We ran PBEsol on vanadium replacing Hf in Hf2MoO6 (C2/m, No. 12) (12.5% V) and found that its total spin moment ms of the cell is 8.999 μB and its maximum spin magnetic moment on a single atom is 1.486 μB.
When a neutral P-site vacancy (V(P)) (site 1 of 2) in Rb2P3 (Fmmm, No. 69) (30-atom cell) is calculated with LDA, the total spin moment ms of the cell is 0.989 μB and the maximum spin magnetic moment on a single atom is 0.238 μB.
We ran PBEsol on As replacing Se (As(Se)) (site 2 of 3) in Na2GeSe3 (P21/c, No. 14) (1 in 24) and found that its total spin moment ms of the cell is 1 μB and its maximum spin magnetic moment on a single atom is 0.351 μB.
We ran rMS-RPBEl on Mg substituting for Si in SiO2 (I-42d) (1 in 16) and found that its total spin moment ms of the cell is 2 μB and its maximum spin magnetic moment on a single atom is 0.370 μB.
We ran DD-PBE0 on a neutral Cd-site vacancy (V(Cd)) in KCd2F5 (Immm, No. 71) (32-atom cell) and found that its total spin moment ms of the cell is 2 μB.
We ran mBEEF on Zn replacing Al (Zn(Al)) in AlSnO3 (P-31m, No. 162) (1 in 6) and found that its total spin moment ms of the cell is 1 μB and its maximum spin magnetic moment on a single atom is 0.136 μB.
We ran r²SCAN+rVV10 on a neutral interstitial F atom (F(i)) in CuGaSiO4 (I212121, No. 24) (28-atom cell) and found that its total spin moment ms of the cell is 1 μB and its maximum spin magnetic moment on a single atom is 0.353 μB.
When a neutral F-site vacancy (V(F)) (site 1 of 2) in InRhF6 (C2/m, No. 12) (32-atom cell) is calculated with TASK, the total spin moment ms of the cell is 1 μB and the maximum spin magnetic moment on a single atom is 0.789 μB.